Within SCAN+rVV10, PtIn2 (Fm-3m) (+1.5% uniaxial strain along [110]) is found to have a density of states within about 0.2 eV of the Fermi energy of 0.358 states/eV per atom, an average vF of 11.78 10⁵ m/s, a strain energy Es of 1.572 meV per atom and a uniaxial stress (tension positive) of 2.095 GPa.

Within DFT-HSE06, ScRhAu2 (P4/mmm) is found to have a density of states within about 0.2 eV of the Fermi energy of 0.137 states/eV per atom.

Within vdW-DF-cx, the Ca-Pd-Al compound CaPdAl6 (P4/mmm) (-1.6% biaxial strain in the (001) plane) is found to have a density of states within about 0.2 eV of the Fermi energy of 0.299 states/eV per atom and an average in-plane stress (tensile positive) of -1.576 GPa.

Y3RhZn2 (P4/mmm) was studied in BLYP, where its density of states within about 0.2 eV of the Fermi energy equals 0.731 states/eV per atom.

Within DFT (LDA), L12 TaIr3 (Pm-3m) (at 4 GPa) is found to have a density of states within about 0.2 eV of the Fermi energy of 0.353 states/eV per atom and an average vF of 6.353 10⁵ m/s.

the lanthanum cobalt nickel arsenide LaCoNiAs2 (I-4m2) (-3% uniaxial strain along [001]) was studied in DFT (LDA), where its density of states within about 0.2 eV of the Fermi energy equals 0.929 states/eV per atom, its spin polarisation near the Fermi level equals -22.53 % and its maximum site-projected spin moment equals 0.208 μ_B.

Within DFT (LDA), Ga5As2Sb3 (R3m) is found to have a density of states within about 0.2 eV of the Fermi energy of 0.033 states/eV per atom.

the Ni-Cu-Al compound NiCu4Al5 (P4/mmm) was studied in MS-PBEl, where its density of states within about 0.2 eV of the Fermi energy equals 0.223 states/eV per atom.